DFT results

compound	theory	Ta–N bond length in the adsorbate [angstrom]
Ta(CH3O)2(NH2) adsorbed on N-terminated ε-TaN(10-11)	rev-vdW-DF2	2.17